Computed values

| Compound | System | Theory | Remark | Result |
|---|---|---|---|---|
| unsupported (201) nanosheet comprising 3 cationic layers of antipolar Pbca-Hf<sub>0.5</sub>Zr<sub>0.5</sub>O<sub>2</sub> | indexed on a 10.0 × 5.2 × 5.1 Å cell, Hf and Zr in alternate planes, bare | r2SCAN+rVV10 | this method missed its lab check; the film left that phase as it relaxed, and what it became depends on the search | expansion (+) or contraction (−) of the 1–2 cation layer spacing relative to bulk (numbering starts at the face with the higher vacuum level) -8.3 %; expansion (+) or contraction (−) of the 2–3 cation layer spacing relative to bulk (numbering starts at the face with the higher vacuum level) -8.0 % |
| freestanding HfO<sub>2</sub> membrane with (100) faces and 6 cation layers, derived from the polar oIII polymorph (Pca2_1) | polar axis c, with 2 HCl taken up on each face per 25 Å² cell | r2SCAN+rVV10 | not checked against measurements | relative change in interlayer spacing from the bulk value for cation layers 1 and 2 (layer 1 at the surface, mean of the two faces) 0.9 %; relative change in interlayer spacing from the bulk value for cation layers 2 and 3 (layer 1 at the surface, mean of the two faces) 0.3 %; relative change in interlayer spacing from the bulk value for cation layers 3 and 4 (layer 1 at the surface, mean of the two faces) 0.2 % |
| freestanding ZrO<sub>2</sub> membrane with (110) faces and 16 cation layers, derived from the polar oIII polymorph (Pca2_1) | polar axis c, bare | r2SCAN+rVV10 | this method missed its lab check | relative change in interlayer spacing from the bulk value for cation layers 1 and 2 (layer 1 at the surface, mean of the two faces) -17.0 %; relative change in interlayer spacing from the bulk value for cation layers 2 and 3 (layer 1 at the surface, mean of the two faces) 7.6 %; relative change in interlayer spacing from the bulk value for cation layers 3 and 4 (layer 1 at the surface, mean of the two faces) -4.7 %; relative change in interlayer spacing from the bulk value for cation layers 4 and 5 (layer 1 at the surface, mean of the two faces) 1.7 %; relative change in interlayer spacing from the bulk value for cation layers 5 and 6 (layer 1 at the surface, mean of the two faces) -1.1 %; relative change in interlayer spacing from the bulk value for cation layers 6 and 7 (layer 1 at the surface, mean of the two faces) 0.3 % |